| Compound | Space group | System | Theory | Remark | Result |
|---|---|---|---|---|---|
| clean NiSi(010) (Pnma setting, b the shortest axis) | - | surface Ni atom (bonded to H and 4 Si, and to Si of the adsorbate; 0.2 Å above the adsorbate-free surface's top heavy atom) beside intact adsorbed SiH3(NMe2), adsorbed at a surface density of 0.89 × 10¹⁴ per cm² | r2SCAN on r2SCAN+rVV10 geometries | the thin slab distorts; the surface is metastable, as it has a lower form | Bader charge of Ni (ground state) -0.52 e; Bader charge of Ni (with the core hole, counting its charge) -0.12 e |
| rhombohedral lanthanum aluminum oxide | - | As in an interstitial position | DD-RSH-CAM | the guest may have taken a host atom's site | distance from the As atom to its nearest neighbour, O (charge +5) 1.74 Å; distance from the As atom to its nearest neighbour, Al (charge -3) 2.22 Å |
| nickel at the symmetric [1-10] tilt boundary Σ3 (112) of fcc rhodium | - | dopant on Rh site, 2.83 dopant atoms/nm² | r2SCAN + Landauer transport | this method missed its lab check on pure metals' clean boundaries; the functionals differ widely on the added resistance; what a magnetic solute adds depends strongly on the functional; the functionals differ on the solute's moment; may not be converged | specific resistance of one spin channel alone (spin up) 0.821 fΩ m²; specific resistance of one spin channel alone (spin down) 0.857 fΩ m² |
| adsorbed Ru monomer on Au(111) stretched biaxially by 3% | - | - | transition-state theory on PBEsol with r2SCAN+rVV10's prefactor | not checked against measurements; the adatom is metastable, as it's lower once it enters or rearranges the surface | rate per path of hopping in the easiest direction (25 °C) 2.4e+10 s⁻¹; rate per path of hopping in the easiest direction (100 °C) 6.3e+10 s⁻¹ |
| a single Al adatom on Cu(100) under 1.5% of biaxial tension | - | - | DFT-PBEsol | the same calculation in r2SCAN+rVV10 missed its lab check on metal adatoms | adsorption energy from the free atom (negative if bound) -3.873 eV |
| hydroxylated (1-102) surface of α-Al2O3 with OH coverages of 4.1 nm⁻² (terminal) and 4.1 nm⁻² (bridging) | - | surface Al atom (bonded to 4 O, and to O of the adsorbate; 0.7 Å below the adsorbate-free surface's top heavy atom) beside intact adsorbed acetic acid, adsorbed at a surface density of 0.82 × 10¹⁴ per cm² | HSE06 ΔSCF on r2SCAN+rVV10 geometries | its calibration, in a metal, may not carry over; a bond of the surface opens | core-level Al 2p3/2 binding energy (from the vacuum level of the adsorbate-free surface, calibrated to one measured line) 79.69 eV |
| diamond (carbon) | - | complex formed by a substitutional Mg dopant and a substitutional Sn dopant, lowest-energy configuration for each charge state | DFT-HSE06 | - | transition level above the valence band top at a hydrostatic volume change of -1.5% (0/-1) 4.930 eV; transition level above the valence band top at a hydrostatic volume change of +1.5% (0/-1) 4.790 eV; transition level above the valence band top at -2% biaxial strain in the (001) plane in the most favourable orientation (0/-1) 4.772 eV; transition level above the valence band top at +2% biaxial strain in the (001) plane in the most favourable orientation (0/-1) 4.291 eV; transition level above the valence band top at -1% strain under uniaxial stress along [110] in the most favourable orientation (0/-1) 4.746 eV; transition level above the valence band top at +1% strain under uniaxial stress along [110] in the most favourable orientation (0/-1) 4.580 eV |
| clean monoclinic ZrO2(001) | - | ordered monolayer of the thiol C4H10S (R-SH → RS* + H*, R = butyl, H* on a surface anion), 3.73 molecules per square nanometre, with 1 in the computational cell | rev-vdW-DF2 | this kind of calculation missed its lab check | monolayer thickness (from the uncoated surface's top atom to the molecules', not counting H) 4.7 Å |
| aminated monoclinic HfO2(001) (bridging NH2: 3.8 nm⁻², bridging OH: 3.8 nm⁻²) | - | surface N atom (bonded to 2 H, and to C of the adsorbate; donating an H bond to O; 1.7 Å above the adsorbate-free surface's top heavy atom) beside reacted CoCp(CO)2 (turned into C7H7CoNO2 (with NH2 from the slab, on Hf)), adsorbed at a surface density of 0.95 × 10¹⁴ per cm² | r2SCAN on r2SCAN+rVV10 geometries | the surface is metastable, as it has a lower form; other products may be lower | Bader charge of N (ground state) -1.36 e |
| V_O–H pair near the orthorhombic Hf0.5Zr0.5O2(100)/amorphous SiO2 heterointerface | - | a-SiO2 side of interface 1, d = 1.9 Å | TASK | one site in one model; shallow levels aren't counted; the passivant doesn't stay bonded at the defect; a nearby site is lower; a lower state of another sort isn't counted | stable charge with the Fermi level at the VBM of orthorhombic Hf0.5Zr0.5O2 3 e; stable charge with the Fermi level at the CBM of orthorhombic Hf0.5Zr0.5O2 -1 e |
| tetragonal Al2AsSb | P-4m2, #115 | H substitutional on Sb, atomically ordered alloy, each species in equilibrium with its pure elemental phase | r2SCAN+rVV10 with HSE06 band edges | not checked against measurements | formation energy with Fermi level in mid gap 2.26 eV; most stable charge with Fermi level in mid gap 0.00 e |
| (111) face of bare iridium | - | ordered monolayer of the phosphonic acid C6H7O3P (R-PO(OH)2 → RPO3* + H2, R = phenyl), 5.24 molecules per square nanometre, with 2 in the computational cell | BEEF-vdW on rev-vdW-DF2 geometries | not checked against measurements | work function of the uncoated surface 5.71 eV |